Calculated properties

At the r²SCAN level, In2AlGaSb3As (space group No. 8) (remark: without LO-TO splitting) shows a maximum zone-center phonon frequency (no LO-TO splitting) of 325 1/cm.
At the PBEsol level, ordered Ga1.5Al0.5O3 (space group No. 8) (+2% axial strain in the [010] direction) shows an a of 12.07 Å, a lattice parameter b of 3.085 Å, a unit-cell edge length c of 5.769 Å, a ρ of 5.287 g/cc, a mean nearest-neighbour distance of 1.839 Å and a distance from aluminum to the closest atom in its first coordination shell of 1.781 Å.